Task: estimate the optPBE-vdW result for double perovskite LiLa₂SbO₆(010) surface (11.5 Å film).
Answer: electron affinity 3.4 eV

Task: estimate the DFT (r2SCAN) result for a 2D slab of Zr₆PS₉Te₂ (far pair) (remark: doubtful).
Answer: electron affinity 5.0 eV

Task: estimate the HSE12s+SOC result for the (11-20) surface of InGa3N2As2 [R3m] (9.1 Å film).
Answer: electron affinity 4.4 eV

Q: What does DFT-PBEsol give for MgLa₂O₄(110) surface [Cmce, no. 64] (12.5 Å film)?
A: The electron affinity is 1.5 eV.

Task: estimate the HISS result for a 2D slab of copper sulphate [P2₁/m, no. 11] (2 layers) (remark: not the ground state).
Answer: electron affinity 5.4 eV

Q: What does vdW-DF2 give for CsMnInCl₆(112̄0) surface [P312, no. 149] (9.8 Å film)?
A: The electron affinity is 4.7 eV.

Q: What does DFT (r2SCAN) give for the (110) surface of Ga2PAs [Pca21] (9.6 Å film)?
A: The electron affinity is 4.2 eV.

Q: What does WC give for a 2D slab of SnInS₂Br [P2₁/m, no. 11] (1 layer)?
A: The electron affinity is 4.3 eV.